{"formula": "a-InGaZnO4", "case": "O atom (bonded to 1 In, 1 Ga and 1 Zn; 3.54 Å from the defect) at interstitial H (charge +1; as a hydroxyl; nearest metals Ga at 2.5 Å, Zn at 2.5 Å, Zn at 2.7 Å, Ga at 2.8 Å and Ga at 3.0 Å)", "xc": "r2SCAN", "remark": "not checked against measurements; a learned potential made the glass; includes a lasting rearrangement of the glass; without the cell's charged background, about 0.2 eV higher per unit of positive charge; with the core hole its sign may differ", "initial-state O 1s binding-energy shift (relative to its element's mean in the defect-free film) [eV]": 0.17, "initial-state O 1s binding-energy shift (relative to the same atom without the defect) [eV]": -0.01}